Simulation summary

The etch step (*O)2(*S)SiF + HF(g) + HF(g) → (*O)2SiF2 + *SH + HF(g) (HF breaking the Si-S back bond, with a second HF as the proton's relay; S in place of one of the site's O neighbours) on hydroxylated α-cristobalite SiO2(101) (4.9 OH/nm², single silanols) (1.63 nm² cell) was studied in r2SCAN+rVV10, where its lower limit of the transition-state imaginary vibrational frequency equals 771 cm⁻¹.